- Ag2ZnBr4 in Aem2, no. 39: PET-MAD-S 1.6 (machine-learned potential) volume per atom 29.8 A^3/atom
- AlB2-type TaB2, on the lattice of MoB2: DFT-LDA computed band gap E_g 0.00 eV; vs expt.: unstrained TaB2 (P6/mmm): band gap = 0 eV (metallic, no gap)
- W2NbS4Te2 in P3m1, no. 156: HSE06+D3(BJ) density of states N(E) averaged over approximately E_F ± 0.2 eV 0.273 states/eV per atom
- Ti2Sn in P63/mmc, no. 194: r²SCAN formation enthalpy -0.38 eV/atom